First-principles data

crystal & symmetry & system & functional & result \\
\hline
tetragonal CLi$_2$N$_2$ & I4/mmm & -1% isotropic strain within the (001) plane & optB88-vdW & mean electron effective mass 0.80 m_e \\
orthorhombic YAlO$_3$ (yttrium aluminum oxide) & Pnma & +2% isotropic strain within the (100) plane & HSE06 & calculated smallest direct gap 7.157 eV \\